Calculations on GdCo3Ni2 (Cmmm) with MACE-MPA-0 (machine-learned potential) (remark: not the ground state) yield a bulk modulus of 156 GPa.
Calculations on Al6AsP2Sb3 (Cm, monoclinic) with SevenNet-l3i5 (machine-learned potential) yield a bulk modulus of 58 GPa.
Calculations on NaScSTe (R3m, rhombohedral) with PBEsol yield a bulk modulus of 45 GPa.
Calculations on Ti3CrCN3 (Cm, monoclinic) with PET-OMat-S (machine-learned potential) yield a bulk modulus of 255 GPa.